Calculated properties

With DD-PBE0 on HSE06 geometries, we obtain for the Al-Cl pair (Al_Si–Cl_C) in 4H-SiC (4H polytype, charge +1, spin 1/2, on the hexagonal site of C and the hexagonal site of Si, about Cs symmetry, nucleus: Si with 3 C at 1.83 Å, 1 Cl at 2.48 Å and 3 Si at 2.62 to 2.64 Å, with the most spin) a Voronoi spin population of the atom of 0.291 electrons.

Calculations on the Al-W pair (Al_In–W_In) in bixbyite In2O3 (Ia-3) (charge state +3, C1 symmetry) with RPBE at r2SCAN's lattice yield a smallest bond length r(Al–O) at the defect centre of 1.825 Å.

Calculations on the complexation reaction [Ti(H2O)6]³⁺ + C6H4O2²⁻ = [Ti(C6H4O2)(H2O)4]⁺ + 2 H2O in water (ligand, in any protonation state: catecholate) with PBE0-D3(BJ)/SMD//B3LYP-D4 with no outer waters (remark: the same calculation in ωB97M-V/SMD missed its lab check; the method's mean absolute error on like measurements is 10.0 log units) yield a log₁₀ K_bind (25 °C) of 42.2.

Calculations on Se incorporated on the O sublattice in m-ZrO2 (charge +1, spin 1/2, on the O site with 3 Zr at a mean 2.09 Å, about C1 symmetry, nucleus: Zr with 6 O at 2.03 to 2.25 Å and 1 Se at 2.95 Å, 2.95 Å from the atom with the most spin) with DD-PBE0 on HSE06 geometries (remark: this charge is never the stable one) yield an e²qQ/h (⁹¹Zr) of -47.5 MHz and a Voronoi spin population of the atom of 0.028 electrons.

With RPBE on r2SCAN geometries, we obtain for one impact of a neutral 25 eV Kr atom on amorphous SiO2 with 4.1 Si-CH3 per nm² (incident along the normal, on a line that passes 0.98 Å from H 1.2 Å above the top and 1.54 Å from H 1.4 Å above the top, slab at 0 K, at the moment of the greatest force on the projectile) (remark: not checked against measurements; one trajectory, not a mean; a learned potential made the glass) a potential energy with respect to the substrate at rest and the projectile at infinite separation of 7.22 eV.

Calculations on penetration of atomic sulfur into the silicon-terminated (10-12) surface of NbSi2 (sulfur coverage 1.0 nm⁻², from the most favorable site on the surface to the most favorable one at most 2.15 Å beneath it) with rev-vdW-DF2 (remark: not checked against measurements; a lower route may have been missed; rough, as the saddle is mainly a motion of other atoms; the saddle leads to a state with a displaced host atom) yield a ZPE correction to Ea of -0.01 eV and a kinetic prefactor (300 °C) of 4.2e+12 s⁻¹.

Calculations on an O atom (neighbours Zn at 1.94 Å (which has 5 O), Ga at 1.96 Å (3 O), Zn at 2.02 Å (4 O), Zn at 2.13 Å (4 O); 2.02 Å from the defect) at an O vacancy holding one H (charge -1; as H on metal; the missing O was bonded to 1 Ga and 2 Zn; nearest metals Zn at 1.3 Å, Zn at 2.0 Å, Ga at 2.7 Å, Ga at 3.2 Å and Ga at 3.4 Å) in amorphous Ga-Zn mixed oxide with a molar Ga-to-Zn ratio of 1:2 with LAK on r2SCAN geometries (remark: such values missed their lab check; a learned potential made the glass; metals trap two of the electrons, and in HSE06 such forms are almost never as stable as charge +1) yield a ¹⁷O NMR quadrupolar coupling parameter C_Q of 1.46 MHz and an asymmetry ηQ of the quadrupole coupling tensor of 0.30.

With PBEsol ΔSCF on r2SCAN+rVV10 geometries, we obtain for a surface N atom (bonded to 4 Si; 1.9 Å below the adsorbate-free surface's top heavy atom; one of 3 alike) beside intact adsorbed SiMe3(NMe2) on beta-Si3N4 (10-10) (clean surface) (adsorbed at an areal density of 0.76/nm²) (remark: its lab check passed, but had no case like this; a bond of the surface opens) a BE(N 1s) relative to E_vac of the surface prior to adsorption (single-line experimental calibration) of 404.19 eV and a N 1s BE shift from the substrate signal of 0.53 eV.

With optB88-vdW//rev-vdW-DF2, we obtain for the surface reaction Al(CH3)2Cl(ads) → Al(CH3)2(ads) + Cl(ads) on Al/Ni-terminated NiAl(110) initially covered with CO at 8.5 per nm² (lateral cell area: 0.94 nm²) (remark: the same calculation in rev-vdW-DF2 missed its lab check on clean surfaces' barriers; the saddle has no imaginary mode on a rigid slab; any barrier to entering the layer is left out) an ETS − E(gas-phase reactant) of -0.42 eV.

Calculations on the reaction HF* → F* + H* on Si-terminated Mo3Si(110) precovered with 17.7 F per nm² (lateral cell area: 1.35 nm²) with harmonic transition-state theory on rev-vdW-DF2 (remark: this method missed its lab check on clean surfaces' barriers; the surface itself rearranges; the layer rearranges into a higher form than its reference, and a lower one may exist; the barrier may be too high, as the path starts above the reactants' lowest state) yield a log10(k_rev/s⁻¹) at 300 °C, per site at unit coverages of -0.6.

With r2SCAN+rVV10//rev-vdW-DF2, we obtain for Ru(Me-amd)2(CO)2 adsorbed on Ru(10-15) precovered with 5.9 CH3 per nm² (1.69 nm² cell, Me-amd: N,N'-dimethylacetamidinate) (remark: the same calculation in rev-vdW-DF2 missed its lab check on clean surfaces; the layer rearranges into a higher form than its reference, and a lower one may exist; the search may have missed a lower arrangement of the layer) an energy of adsorption (negative = exothermic) of -2.66 eV.

Calculations on the reaction SiCl3OC(CH3)(CHC(CH3)(O))* → acac* + SiCl3* on Sc/Si-terminated ScSi(010) (axes c < a < b) (acac: acetylacetonate) with optB88-vdW//rev-vdW-DF2 (remark: not checked against measurements; a lower, chelated state may have been missed) yield a ΔE_rxn (species adsorbed separately) of -1.68 eV.

Calculations on an O vacancy with added H near the interface of Al2O3 on In-terminated InAs(001) (0.4 Å into the amorphous Al2O3 from interface 1, the upper cation-terminated (001) face of InAs against Al2O3) with DFT (r2SCAN) (remark: one site in one model; one charge is only metastable; includes a wider rearrangement of the stack; the same calculation in HSE06 missed its lab check) yield an E(+1/0) − EV, with EV of InAs of 1.28 eV and an E(+1/-1) − EV, with EV of InAs of 1.05 eV.

Calculations on Ir migration by the interstitial mechanism in MoP (P-6m2) with DFT (r2SCAN) yield a Bader charge of Ir in the lowest-energy configuration of -1.19 e, an Ir magnetic moment in the lowest-energy configuration of 0 μB, a defect-induced volume change upon relaxation, lowest-energy state of 23.2 Å^3, a shortest Ir-P distance in the lowest-energy state of 2.14 Å and a shortest Ir-Mo distance in the lowest-energy state of 2.63 Å.

Calculations on SiH2CH3 adsorbed on the Co/Si-terminated (100) surface of CoSi at an acetylacetonate precoverage of 2.6 nm⁻² (1.56 nm² cell, acac: acetylacetonate) with r2SCAN+rVV10//rev-vdW-DF2 (remark: the same calculation in rev-vdW-DF2 missed its lab check on clean surfaces; the slab's lower magnetic state isn't used) yield a ΔE_form with CH4, SiH4 and H2 gases as the energy reference of 0.11 eV.

With DFT (r2SCAN), we obtain for an O atom (bonded to 3 In and 1 Zn; 2.47 Å from the defect) at an O vacancy holding one H (charge -1; as H on metal; the missing O was bonded to 3 In; nearest metals In at 1.7 Å, In at 1.9 Å, In at 2.3 Å, Zn at 3.0 Å and In at 3.8 Å) in amorphous In-Zn mixed oxide with a molar In-to-Zn ratio of 5:1 (remark: not checked against measurements; a learned potential made the glass; it may ionize in a larger cell; metals trap two of the electrons, and in HSE06 such forms are almost never as stable as charge +1; without the cell's charged background, about 0.2 eV higher per unit of positive charge; with the core hole its sign may differ) an O 1s binding energy shift without final-state effects, relative to the O average in the defect-free film of 0.06 eV and a defect-induced initial-state shift in the O 1s binding energy of the same atom of 0.04 eV.